Simulation summary

We ran r²SCAN on the (112̄0) surface plane of Ni₅Fe₂ [R3̄m, #166] (3.7 Å thick) and found that its average DOS within approximately ±0.2 eV of the Fermi level is 0.828 states/eV per atom, its spin polarization near E_F is -60.02 % and its maximum local spin moment is 3.176 μ_B.